compound; space group; case; method; result
KIn5Te6; No. 164; -; r2SCAN+rVV10; formation energy from the elements -0.53 eV atom⁻¹
LuBiCl6; No. 146; -; GGA-PBEsol; "theoretical density 3.80 g cm⁻³; energy relative to competing phases 0 meV/atom"
Tl2Sn2S5; No. 15; temperature: 300; Boltzmann equation in r2SCAN+rVV10; "mean phonon thermal conductivity κph at room temperature calculated using r2SCAN with van der Waals corrections 0.71 W/(m·K); lowest directional κL at room temperature (r2SCAN, phonon BTE) 0.55 W/(m·K); ratio of maximum to minimum directional lattice thermal conductivity at room temperature from the Boltzmann transport equation with the r2SCAN functional 1.59; mean fractional phonon linewidth at room temperature from r²SCAN Boltzmann transport calculations 3.52 %; off-diagonal share of the lattice thermal conductivity at room temperature from r2SCAN Boltzmann transport 20.06 %"
BaSrHf2O6; Pmn21; -; HSE06 hybrid DFT; calculated band gap 5.50 eV